{"compound": "amorphous In-Ga-Zn-O (In:Ga:Zn = 3:2:1)", "system": "In atom (bonded to 4 O and 1 H; to 5 O without the defect; 1.89 Å from the defect) at interstitial H (charge -1; as H on metal; nearest metals Zn at 1.8 Å, In at 1.9 Å, Ga at 2.9 Å, Zn at 3.1 Å and In at 3.1 Å)", "method": "DFT (r2SCAN)", "remark": "such values missed their lab check, which had only other elements; a learned potential made the glass; usually not the lowest form at this charge", "¹¹⁵In nuclear quadrupole coupling constant (C_Q) [MHz]": 252, "η (EFG)": 0.61}